Calculated properties

formula & symmetry & system & method & remark & result \\
\hline
Ta4WPd3Se & P4/nmm & - & a calculation of the electrons' pair interaction (RPA screening on LDA's bands, with Morel-Anderson retardation) & - & Morel–Anderson pseudopotential for 25 meV phonons 0.08 \\
Cs2H & Pbcn & - & r2SCAN+rVV10 & - & E_form -0.10 eV atom⁻¹ \\
AuInSiTe4 & P222 & - & r2SCAN & - & average volume per atom 32.8 Å³/atom \\
MgMnV(BO3)2 & Pnn2 & - & HSE06 & - & theoretical bandgap 3.15 eV \\
(1 0 0) HfGeSe3 surface & Pnma & - & r2SCAN+rVV10 & - & surface energy σ 0.25 J/m2 \\
Ni4VO5 & I4/m & - & r2SCAN+U & - & E_form -1.38 eV atom⁻¹ \\
In4S3 & Pnnm & temperature: 300, bands: hse06, carriers: electrons, doping: 19 & AMSET without the carriers' screening of phonons (r2SCAN's bands fitted to HSE06's, with spin-orbit coupling) & - & AMSET-predicted Seebeck coefficient α at room temperature for 10¹⁹ cm⁻³ electron doping -143 uV/K; AMSET power factor at room temperature and optimal electron doping 3.0 μW/(cm K²); AMSET power factor at room temperature and optimal electron doping along the most favourable axis 3.3 μW/(cm K²); thermoelectric power factor (PF) anisotropy ratio, best/worst axis, with electron doping optimised for the best axis (AMSET, T = 300 K) 1.2; maximum n-type thermoelectric figure of merit at room temperature for an assumed κL 0.08 \\
Ag2NiTeO6 & R3 & - & r2SCAN+U & - & magnetic moment per atom 0.00 μ_B/atom \\
Nd4Cd15S21 & P31m & - & r2SCAN & - & mass density 4.64 g/cm^3; formation energy ΔEcp relative to the most competing phases 44 meV per atom \\
Bi2MgO6 (magnesium bismuthate) & Pbcn & - & r2SCAN & - & average volume per atom 12.5 Å³/atom \\
Li2VO2Cl & C2/m & temperature: 300, mass of: Cl, mass: 19.0 & Boltzmann equation in r2SCAN+U, with Cl's mass set to 19 & without scattering by spins & r2SCAN+U phonon thermal conductivity in the b direction at room temperature from the Boltzmann transport equation with one element's atomic mass changed 4.79 W/mK; κph ∥ c (300 K, phonon BTE, r2SCAN+U, mass of one atomic species changed) 2.65 W/mK \\
Na4B5C5 & Ima2 & - & r2SCAN & - & G-modulus 73 GPa; Young's modulus 184 GPa \\
Cs2CuVO5 & P2_1/m & - & r2SCANh & - & average volume per atom 20.1 Å³/atom \\
Cs2HgGeTe4 & C2/c & - & r2SCAN+rVV10 & - & E_form -0.66 eV atom⁻¹ \\
ScAsSe3 & I4/m & - & r2SCAN+rVV10 & - & theoretical bandgap 0.51 eV \\
Cu2BeSiS4 & I-4 & - & HSE06 & - & average volume per atom 16.8 Å³/atom \\